Computed values

With DFT (PBEsol), we obtain for SnSi₂Ge₃ (I4̄m2) a lattice constant a of 4.045 Å and a lattice constant c of 17.29 Å.
With DFT (PBEsol), we obtain for the Zr_Y defect in YLaO₃ (P3m1) (1 in 6) a lattice constant a of 3.767 Å, a lattice constant c of 5.933 Å, a mean distance from the doped site to its 4 nearest neighbours of 2.053 Å and a change in volume per atom of -0.290 %.
Calculations on the Hg_Ga defect (site 1 of 4) in ordered In₀.₂Ga₀.₈As (R3m) (1 in 16) with DFT (PBEsol) yield a lattice constant a of 4.066 Å, a lattice constant c of 50.15 Å, a mean distance from the doped site to its 4 nearest neighbours of 2.583 Å and a change in volume per atom of 0.710 %.
Calculations on WC (Cmcm) with DFT (PBEsol) yield a lattice constant a of 3.023 Å, a lattice constant b of 9.784 Å, a lattice constant c of 2.968 Å, a density of 14.81 g/cm³, a mean distance to the nearest neighbour of 2.125 Å and a shortest distance between two atoms of 2.125 Å. As measured, WC (α, hexagonal, P-6m2) has a density of 15.7 g/cm³ (293 K).
With DFT (PBEsol), we obtain for the Zr_Hf defect in Zn₂HfBa (P4/mmm) (1 in 8) a lattice constant a of 3.434 Å, a lattice constant c of 7.677 Å, a mean distance from the doped site to its 8 nearest neighbours of 2.830 Å and a change in volume per atom of 0.292 %.
With DFT (r2SCAN), we obtain for the P_O defect (site 2 of 4) in ordered YTa₀.₅Nb₀.₅O₄ (C2) (12.5% P) a lattice constant a of 7.035 Å, a lattice constant b of 10.82 Å, a lattice constant c of 5.309 Å, a mean distance from the doped site to its nearest neighbour of 1.980 Å and a change in volume per atom of 6.431 %.
With DFT (PBEsol), we obtain for the Ge_P defect (site 1 of 2) in ordered AlP₀.₅As₀.₅ (R3m) (1 in 8) a lattice constant a of 3.947 Å, a lattice constant c of 38.94 Å, a mean distance from the doped site to its 4 nearest neighbours of 2.457 Å and a change in volume per atom of 1.006 %.
With DFT (r2SCAN), we obtain for the Pb_Sn defect in A15 SnV₃ (Pm3̄n) (12.5% Pb) a lattice constant a of 4.947 Å, a mean distance from the doped site to its 12 nearest neighbours of 2.798 Å and a change in volume per atom of 0.462 %.
Calculations on the Sb_Bi defect (4-fold site) in Bi₂CaO₄ (Imma) (1 in 8) with DFT (r2SCAN) yield a lattice constant a of 6.797 Å, a lattice constant b of 7.191 Å, a lattice constant c of 9.720 Å, a mean distance from the doped site to its 4 nearest neighbours of 2.198 Å and a change in volume per atom of -0.479 %.
Calculations on NiFeI₄ (P2₁/m) with rVV10 yield a lattice constant a of 8.125 Å, a lattice constant b of 3.997 Å, a lattice constant c of 11.39 Å, a density of 5.585 g/cm³, a mean distance to the nearest neighbour of 2.788 Å and a β of the conventional cell of 90.66 °.
With DFT (PBEsol), we obtain for the S_I defect in Cd₂As₃I (C2/c) (1 in 6) a lattice constant a of 8.359 Å, a lattice constant b of 9.530 Å, a lattice constant c of 7.889 Å, a mean distance from the doped site to its 2 nearest neighbours of 2.542 Å and a change in volume per atom of -2.307 %.
Calculations on O substituting for N (site 1 of 4) in Ti3Mo3C2N4 (P3m1) (25% O) with DFT (r2SCAN) yield a lattice constant a of 2.905 Å, a lattice constant c of 16.57 Å, a mean distance from the doped site to its 6 nearest neighbours of 2.184 Å and a change in volume per atom of -0.108 %.